First-principles data

Hg$_6$Se$_4$TeS in #8 / GGA-PBEsol / E$_{form}$ -0.17 eV/atom
CdB$_2$GeO$_6$ in #148 / r²SCAN / E$_{form}$ -2.14 eV/atom
BaPtZnIn in R3m / GGA-PBEsol / E$_{form}$ -0.53 eV/atom
FePdP in P4/nmm / LAK (remark: doubtful: it includes the strain energy of another functional's geometry) / E$_{form}$ -0.17 eV/atom
marcasite-type RuN$_2$ / r²SCAN / softest optical mode frequency at q = 0 (negative if unstable) 185.1 cm⁻¹
HfS$_3$ in #11, under uniaxial strain of +3% in the [100] direction, other dimensions fixed / r2SCAN+D3(BJ) / softest optical mode frequency at q = 0 (negative if unstable) 64.80 cm⁻¹
In$_5$AlN$_3$P$_3$ in #156 / r²SCAN / E$_{form}$ -0.20 eV/atom
MgVI$_4$ in #166, uniaxial strain ε = +2.4% along [11-20] / rVV10 / magnetic moment 0.50 μB/atom